Calculated properties

orthorhombic In<sub>2</sub>GaAsSb<sub>2</sub> (010) surface (space group #44), 6.7 Å thick
functional: HSE06
IP: 4.96 eV

rhombohedral Na<sub>3</sub>CuO<sub>2</sub> (space group #167), Co dopant on a Cu site, on 1 of 4 sublattice sites
functional: PBE
substitution energy E<sub>sub</sub>: 0.28 eV